First-principles data

## BiPdDy (space group F-43m)
r2SCAN results
mean phonon frequency: 106 cm-1
Debye temperature of the mean phonon frequency: 202 K
widest phonon gap: 0 cm-1
zero point energy: 19.6 meV/atom
isochoric specific heat at 298 K: 0.153 J/(g K)

## RbSbSO<sub>4</sub>F<sub>2</sub> (space group Pna2<sub>1</sub>)
r2SCAN results
electron Frohlich coupling: 15.0
hole Frohlich coupling: 9.23
mean longitudinal polar phonon: 40 meV

## Tm2O2S (space group P-3m1), at 600 K
r2SCAN results
lattice thermal conductivity (a): 8.3 W/(m K)
lattice thermal conductivity (b): 8.3 W/(m K)
lattice thermal conductivity (c): 5.4 W/(m K)

## alpha-lanthanum disulphide, positive charge carriers (holes)
r²SCAN + SOC results
remark: The undoped crystal's own electrons and holes change the coefficient by 10 μV/K or more up to 10¹⁸ per cm³ at 900 K, and the second set's often at heavier doping and lower temperature too. Those values hang on the gap, and on giving electrons and holes the same relaxation time. r2SCAN usually makes a gap too narrow. HSE06 gives these bands a gap of 1.33 eV
Seebeck coefficient at 600 K (doping 1e+18 per cm³): 657 μV/K
Seebeck coefficient at 600 K (doping 1e+19 per cm³): 459 μV/K
Seebeck coefficient at 600 K (doping 1e+20 per cm³): 261 μV/K
Seebeck coefficient at 600 K (doping 1e+21 per cm³): 75 μV/K

## Al<sub>2</sub>Te<sub>5</sub> (space group C2/m), at 300 kelvin
r²SCAN+rVV10 results
median speed (heat carriers along the best direction): 1.4 km/s
median lifetime (heat carriers along the best direction): 14 ps

## diaspore (aluminum oxide hydroxide), electron transport
HSE06 + SOC results
highest power factor over relaxation time (300 K): 2.6 ×10¹⁰ W/(m K² s)
highest power factor over relaxation time (600 K): 7.3 ×10¹⁰ W/(m K² s)
highest power factor over relaxation time (900 K): 13 ×10¹⁰ W/(m K² s)

## ordered Cd<sub>0.25</sub>Zn<sub>0.75</sub>Se (space group P-4m2)
r²SCAN and r²SCAN+rVV10 results
remark: signs depend on the cell's orientation
electrons' part of the Pockels coefficient (r51): 2.34 pm/V
electrons' part of the Pockels coefficient (r13): 2.35 pm/V

## chalcopyrite silver aluminum disulfide, electron transport
r²SCAN + SOC results
Seebeck coefficient at 300 K (doping 1e+18 per cm³): -314 μV/K
Seebeck coefficient at 300 K (doping 1e+19 per cm³): -136 μV/K
Seebeck coefficient at 300 K (doping 1e+20 per cm³): -36 μV/K

## CdSeO<sub>3</sub> (cadmium selenite) (space group Pnma), at 300 kelvin
r2SCAN results
cubic forces at classical thermal displacements percent of harmonic: 16
four phonon percent of heat carrying phonons scattering: 7
tunnelling percent of conductivity: 8

## IrSnS (space group P2<sub>1</sub>/c), electron transport
HSE06 + SOC results
Seebeck coefficient at 300 K (doping 1e+18 per cm³): -487 μV/K
Seebeck coefficient at 300 K (doping 1e+19 per cm³): -298 μV/K
Seebeck coefficient at 300 K (doping 1e+20 per cm³): -143 μV/K
Seebeck coefficient at 300 K (doping 1e+21 per cm³): -47 μV/K

## Sr<sub>3</sub>BO<sub>3</sub>As (space group P6<sub>3</sub>/mmc), positive charge carriers (holes)
HSE06 + SOC results
Seebeck coefficient at 600 K (doping 1e+18 per cm³): 737 μV/K
Seebeck coefficient at 600 K (doping 1e+19 per cm³): 539 μV/K
Seebeck coefficient at 600 K (doping 1e+20 per cm³): 340 μV/K
Seebeck coefficient at 600 K (doping 1e+21 per cm³): 140 μV/K

## gamma-selenium(IV) oxide
r²SCAN+rVV10 and r²SCAN results
strongest Raman line: 891 cm-1
strongest Raman line percent of area: 21
strongest Raman line efficiency: 570 ×10⁻⁹ per cm per sr
total Raman efficiency: 2700 ×10⁻⁹ per cm per sr
mean electronic permittivity: 3.98

## AlNi<sub>2</sub>Ti<sub>2</sub>Sb (space group I-42d), electron transport
HSE06 + SOC results
highest power factor over relaxation time (300 K): 12 ×10¹⁰ W/(m K² s)
highest power factor over relaxation time (600 K): 31 ×10¹⁰ W/(m K² s)
highest power factor over relaxation time (900 K): 52 ×10¹⁰ W/(m K² s)

## AlCdCuS<sub>3</sub> (space group Cm), at 600 kelvin
r2SCAN results
lattice thermal conductivity within one 100 nm grain (a): 1.2 W/(m K)
lattice thermal conductivity within one 100 nm grain (b): 2.1 W/(m K)
lattice thermal conductivity within one 100 nm grain (c): 1.1 W/(m K)

## 2H-lead diiodide
r²SCAN+rVV10 results
mean phonon frequency (Pb): 58 cm-1
mean phonon frequency (I): 69 cm-1

## Sr2YAlS5 (space group Cmc21), electrons
HSE06 + SOC results
Seebeck coefficient at 600 K (doping 1e+18 per cm³): -519 μV/K
Seebeck coefficient at 600 K (doping 1e+19 per cm³): -323 μV/K
Seebeck coefficient at 600 K (doping 1e+20 per cm³): -146 μV/K